Calculated properties

Substitutional tin on the germanium site (Sn(Ge)) (site 1 of 5) in VMo3Ge5Si3 (Pm) (1 out of 10) was studied in rev-vdW-DF2 (remark: doubtful: it includes the strain energy of another functional's geometry), where its substitution energy equals 0.93 eV.
Nb3W6Ta2Mo (Immm) was studied in DFT-HSE06, where its energy of formation equals -0.07 eV per atom.
Within DFT-r2SCAN, Mg2Ir2LiZn3 (C222) is found to have a volume of 14.3 Å³ per atom.
Within r2SCAN+D3(BJ)-ATM, a neutral zinc interstitial (Zn(i)) in ordered Cd0.5Zn0.5Se (C2) (36-atom cell, μi = μi(pure element)) (remark: doubtful: it includes the strain energy of another functional's geometry) is found to have a defect formation energy of 2.36 eV.
Within DFT-PBEsol, Zr2TaWSi2 (Pmn21) is found to have an energy of formation of -0.77 eV per atom.
Within DFT-PBEsol, a neutral hafnium vacancy (V(Hf)) (next to 2 Al and 8 Ge) in Hf4AlGe7 (C2) (48-atom cell, μi = μi(pure element)) is found to have a defect formation energy of 2.75 eV.
Within PET-MAD-S 1.6 (machine-learned potential), the (110) surface plane of Y5RuIr4 (P4/mmm) (thickness t = 7.2 Å) is found to have a surface energy of 1.69 J/m².
Within r2SCAN+D3(BJ), ordered HfSe1.25Te0.75 (Pm) is found to have a volume of 27.7 Å³ per atom.